Calculated properties

At the HSE06 on a learned potential's paths level, Be vacancy diffusion in Cd3BeS4 (space group I-42m, #121) (ion charge: 2, path: the easiest) shows a migration barrier via the ion's own sites only of 1.85 eV.